crystal; symmetry; functional; result
Ca2In3GaTe8; Pm; PBEsol; Debye temperature from elastic constants 168.4 K
RaP2O6; P-31m; PET-MAD-S 1.6 (machine-learned potential); "elastic modulus C44 40.19 GPa; ν (Hill average) 0.279; longitudinal sound speed in the polycrystalline material 6.156 km s⁻¹; vt (polycrystal) 3.409 km s⁻¹; Debye temperature from elastic constants 490.5 K"
AgGaC4P2N2; Cmm2; PBEsol; "volumetric mass density 1.948 g/cm^3; average nearest-neighbor distance ⟨dNN⟩ 1.493 Å; a-axis lattice constant 8.543 Å; length of lattice vector b 9.798 Å; length of lattice vector c 6.428 Å; mean distance between the gallium site and the 4 closest atoms 1.956 Å"
α-FeSi2; -; GAM; density of electronic states g(E) within roughly 0.4 eV on either side of the Fermi level 0.375 states/eV per atom